DFT results

CH3CH(CH3)OH* → CH3CH(CH3)O* + H* on Rh(111) precovered with 6.0 Cl/nm², 1.01 nm² cell by harmonic transition-state theory on r2SCAN+rVV10//rev-vdW-DF2 (remark: the same calculation in rev-vdW-DF2 missed its lab check on clean surfaces' barriers; any barrier to entering the layer is left out; the slab's lower magnetic state isn't used; may be too fast, as any rise to the separated fragments isn't counted) -> log10 of the reactive uptake coefficient at 300 °C, excluding site blocking by the layer -4.2
reaction Ru(hfac)2(CO)2* → Ru(hfac)2(CO)* + CO* on Ru(0001) precovered with 3.8 CO per nm², 1.59 nm² cell, hfac: hexafluoroacetylacetonate by harmonic transition-state theory on optB88-vdW//rev-vdW-DF2 (remark: the same calculation in rev-vdW-DF2 missed its lab check on clean surfaces' barriers; any barrier to entering the layer is left out; may be too fast, as any rise to the separated fragments isn't counted) -> log10 of the reactive uptake coefficient at 300 °C, excluding site blocking by the layer 0.0
the reaction MoH2(EtCp)2* → MoH2(cyclo[C(CH2CH2)CHCHCHCH])(EtCp)* + H* on Mo(110) precovered with 9.1 O per nm², 1.75 nm² cell by harmonic transition-state theory on rev-vdW-DF2 (remark: this method missed its lab check on clean surfaces' barriers; may be too fast, as any rise to the separated fragments isn't counted) -> log10 of the reactive uptake coefficient at 300 °C, excluding site blocking by the layer 0.0
NH3* dissociation to NH2* and H* on the Ir(111) surface at a Cp precoverage of 1.9 nm⁻², 1.61 nm² cell by harmonic transition-state theory on optB88-vdW//rev-vdW-DF2 (remark: the same calculation in rev-vdW-DF2 missed its lab check on clean surfaces' barriers; the layer has a lower arrangement that the search missed; any barrier to entering the layer is left out) -> log10 of the reactive uptake coefficient at 300 °C, excluding site blocking by the layer -3.9